{"formula": "TiSi2", "sg": "Fm-3m", "xc": "DFT-PBEsol", "density of states N(E) averaged over approximately EF ± 0.2 eV [states/eV per atom]": 1.078, "⟨vF⟩ [10⁵ m/s]": 3.508}
{"formula": "WRuP2", "sg": "Pmn21", "case": "+4.5% shear strain between [100] and [001]", "xc": "DFT-PBEsol", "density of states N(E) averaged over approximately EF ± 0.2 eV [states/eV per atom]": 0.612, "total energy per atom referenced to zero strain [meV per atom]": 10.12, "τ [GPa]": 5.254}
{"formula": "Ga₂Sr₄PN", "sg": "Amm2", "xc": "DFT (LDA)", "density of states N(E) averaged over approximately EF ± 0.2 eV [states/eV per atom]": 0.465}
{"formula": "WNbO₄", "case": "2D sheet", "xc": "DFT-PBEsol", "density of states N(E) averaged over approximately EF ± 0.2 eV [states/eV per atom]": 0.331}
{"formula": "CoNiMn₂", "sg": "C2/m", "case": "pressure: 7.5 GPa", "xc": "DFT-PBEsol", "density of states N(E) averaged over approximately EF ± 0.2 eV [states/eV per atom]": 1.531, "⟨vF⟩ [10⁵ m/s]": 2.589}
{"formula": "GaAuMg", "sg": "P6̄2m", "case": "biaxial ε∥ = +2%, (112̄0) plane", "xc": "DFT-PBEsol", "density of states N(E) averaged over approximately EF ± 0.2 eV [states/eV per atom]": 0.298, "total energy per atom referenced to zero strain [meV per atom]": 5.299, "avg. in-plane stress (+ = tension) [GPa]": 2.634}
{"formula": "NbTiC₂", "sg": "R3̄m", "xc": "DFT-PBE", "density of states N(E) averaged over approximately EF ± 0.2 eV [states/eV per atom]": 0.320, "⟨vF⟩ [10⁵ m/s]": 6.074}
{"formula": "rock-salt HfN", "sg": "Fm-3m", "xc": "DFT-PBE", "density of states N(E) averaged over approximately EF ± 0.2 eV [states/eV per atom]": 0.314, "⟨vF⟩ [10⁵ m/s]": 10.59, "G_Hill [GPa]": 155.4, "aggregate Young's modulus Y (VRH) [GPa]": 391.2, "C11 [GPa]": 588.8, "C12 [GPa]": 110.8, "experiment": "shear modulus = 141 GPa (isotropic average), Young's modulus = 530 GPa (fcc), C11 = 679 GPa (rock salt), C12 = 119 GPa (rock salt)"}
{"formula": "GaB2N2Sb", "sg": "Cm", "case": "on the lattice of AlB2N2Sb", "xc": "optB86b-vdW", "remark": "doubtful", "density of states N(E) averaged over approximately EF ± 0.2 eV [states/eV per atom]": 0.164}
{"formula": "ReMoS₄", "sg": "P6̄m2", "xc": "DFT-PBE", "density of states N(E) averaged over approximately EF ± 0.2 eV [states/eV per atom]": 0.528, "degree of spin polarisation around EF [%]": 20.15, "largest local magnetic moment (spin contribution) [μ_B]": 0.417}
{"formula": "niobium phosphide (NbP)", "sg": "P6₃/mmc", "case": "NiAs-type before relaxation", "xc": "DFT (LDA)", "density of states N(E) averaged over approximately EF ± 0.2 eV [states/eV per atom]": 0.422, "ΔE relative to I41md [meV per atom]": 55.60}
{"formula": "W₂Nb", "sg": "I4/mmm", "xc": "DFT-PBEsol", "density of states N(E) averaged over approximately EF ± 0.2 eV [states/eV per atom]": 0.414}